First-principles data

| crystal | space group | theory | remark | result | measured |
|---|---|---|---|---|---|
| In$_{3}$MgY$_{5}$ | P6$_{3}$/mcm, #193 | r²SCAN | the magnetic order is undecided | largest atom-resolved magnetic moment 0.17 μB; μ_0M_s 0.05 T; abs((N_↑ − N_↓)/(N_↑ + N_↓)) at E$_{F}$ 28 %; energy advantage of parallel spin alignment over the best alternative arrangement 1 meV per magnetic atom | - |
| Bi$_{2}$CrTi$_{4}$ | I4/mcm, #140 | r2SCAN+rVV10 | the magnetic order is undecided | largest atom-resolved magnetic moment 0.94 μB; μ_0M_s 0.02 T; abs((N_↑ − N_↓)/(N_↑ + N_↓)) at E$_{F}$ 26 %; energy advantage of parallel spin alignment over the best alternative arrangement 3 meV per magnetic atom | - |
| AlCo$_{3}$Mn$_{2}$ | P$\bar{3}$m1, #164 | r²SCAN | the magnetic order is undecided | largest atom-resolved magnetic moment 2.91 μB; μ_0M_s 1.37 T; abs((N_↑ − N_↓)/(N_↑ + N_↓)) at E$_{F}$ 86 %; energy advantage of parallel spin alignment over the best alternative arrangement 1 meV per magnetic atom | - |
| alpha-MnMoO$_{4}$ | - | r²SCAN | - | largest atom-resolved magnetic moment 4.07 μB; μ_0M_s 0.00 T; energy advantage of parallel spin alignment over the best alternative arrangement -13 meV per magnetic atom | - |
| Na2Ni3O6 | C2/m | r2SCAN+U | - | largest atom-resolved magnetic moment 1.66 μB; μ_0M_s 0.00 T; energy advantage of parallel spin alignment over the best alternative arrangement -5 meV per magnetic atom | - |
| Al$_{4}$GdNd$_{3}$O$_{12}$ | Pm, #6 | r²SCAN | 4f moments left out; the magnetic order is undecided | largest atom-resolved magnetic moment 6.88 μB; μ_0M_s 0.39 T; energy advantage of parallel spin alignment over the best alternative arrangement 0.0 meV per magnetic atom | - |
| Fe2Ni3 | I4/mmm | r²SCAN | - | largest atom-resolved magnetic moment 2.96 μB; μ_0M_s 1.64 T; abs((N_↑ − N_↓)/(N_↑ + N_↓)) at E$_{F}$ 55 %; energy advantage of parallel spin alignment over the best alternative arrangement 31 meV per magnetic atom | Fe0.4Ni0.6 (alloy, Fm-3m): saturation moment per atom 1.45 μB |
| α-AlCe$_{3}$ | - | r²SCAN | the magnetic order is undecided | largest atom-resolved magnetic moment 0.79 μB; μ_0M_s 0.00 T; abs((N_↑ − N_↓)/(N_↑ + N_↓)) at E$_{F}$ 0.00 %; energy advantage of parallel spin alignment over the best alternative arrangement -1 meV per magnetic atom | - |
| Ni$_{6}$Sc$_{12}$Si | Im$\bar{3}$, #204 | r²SCAN | - | largest atom-resolved magnetic moment 0.02 μB; μ_0M_s 0.02 T; abs((N_↑ − N_↓)/(N_↑ + N_↓)) at E$_{F}$ 21 % | - |
| Al$_{3}$CrO$_{8}$Zn$_{2}$ | R$\bar{3}$m, #166 | r2SCAN+U | - | largest atom-resolved magnetic moment 2.45 μB; μ_0M_s 0.00 T; energy advantage of parallel spin alignment over the best alternative arrangement -2 meV per magnetic atom | - |
| InNb$_{4}$Ti | C2/m, #12 | r²SCAN | the magnetic order is undecided | largest atom-resolved magnetic moment 0.22 μB; μ_0M_s 0.00 T; abs((N_↑ − N_↓)/(N_↑ + N_↓)) at E$_{F}$ 0.00 %; energy advantage of parallel spin alignment over the best alternative arrangement 0.0 meV per magnetic atom | - |
| La3MoO6 | R-3 | r2SCAN+U | the magnetic order is undecided | largest atom-resolved magnetic moment 1.86 μB; μ_0M_s 0.00 T; energy advantage of parallel spin alignment over the best alternative arrangement -1 meV per magnetic atom | - |
| Ga$_{4}$HoTi$_{2}$ | I4/mmm, #139 | r²SCAN | 4f moments left out | largest atom-resolved magnetic moment 0.75 μB; μ_0M_s 0.00 T; abs((N_↑ − N_↓)/(N_↑ + N_↓)) at E$_{F}$ 0.00 %; energy advantage of parallel spin alignment over the best alternative arrangement -13 meV per magnetic atom | - |
| GeMn$_{8}$ | Fmmm, #69 | r²SCAN | the magnetic order is undecided | largest atom-resolved magnetic moment 3.80 μB; μ_0M_s 0.00 T; abs((N_↑ − N_↓)/(N_↑ + N_↓)) at E$_{F}$ 0.00 % | - |
| Y4AuTe3 | Pm-3m | r2SCAN+rVV10 | - | largest atom-resolved magnetic moment 0.13 μB; μ_0M_s 0.06 T; abs((N_↑ − N_↓)/(N_↑ + N_↓)) at E$_{F}$ 40 % | - |
| CaFeO$_{6}$SrTa | P2$_{1}$, #4 | r²SCAN | - | largest atom-resolved magnetic moment 3.92 μB; μ_0M_s 0.00 T; energy advantage of parallel spin alignment over the best alternative arrangement -28 meV per magnetic atom | - |